Computed values

Crystal & System & Functional & Result \\
\hline
corundum (Al2O3) & Re-on-Al substitution (ReAl), charge +2, spin 1, about C1 symmetry, nucleus: O with 1 Re at 1.90 Å and 3 Al at 1.90 to 2.11 Å, 1.9 Å from the atom with the most spin & hybrid DFT (HSE06) & ¹⁷O hyperfine coupling (A_xx + A_yy + A_zz)/3 -0.98 MHz; anisotropic ¹⁷O hyperfine coupling constant b (A∥ = a + 2b) -6.36 MHz; site spin magnetisation (Voronoi-cell integration) 0.089 electrons; site-projected net spin of p character (PAW sphere) 0.044 electrons \\
gas-phase protolysis TaH2(NH2)Cp2 + NH3 → TaH(NH2)2Cp2 + H2 & - & ωB97X-D3(BJ) & entropy of reaction at 298 K and 1 bar -31.1 J/(mol K); reaction zero-point energy change ΔE_ZPE -15.4 kJ mol⁻¹ \\